Computed values

Formula & Symmetry & Method & Remark & SF, summed over both spins [Å⁻²] & Average Fermi velocity [×10⁵ m/s] & N(EF) [states/(eV atom)] \\
\hline
SiZr2 & #140 & RPBE & not checked against measurements & 16.6 & 4.56 & 0.516 \\
C40 Si2Ta & - & r²SCAN + SOC & not checked against measurements & 15.2 & 5.30 & 0.312 \\